## MoWSeTe3 (P3m1), neutral Se_W, 24-atom cell
DFT-LDA results
remark: doubtful
net spin moment of the cell: 0.213 μB
largest spin moment on one atom: 0.073 μB

## ordered In0.8Ga0.2P(100) surface (Imm2), 6.1 Å film
DFT (PBE) results
remark: doubtful: it includes the strain energy of another functional's geometry
surface energy: 0.66 J/m2

## MoTiS4 (P-6m2)
DFT-LDA results
remark: doubtful
density of states within about 0.4 eV of the Fermi level: 0.230 states/eV per atom

## niobium monophosphide (I41md), neutral V_Nb, 36-atom cell, P-rich
AM05 results
remark: doubtful: it includes the strain energy of another functional's geometry
defect formation energy: 2.76 eV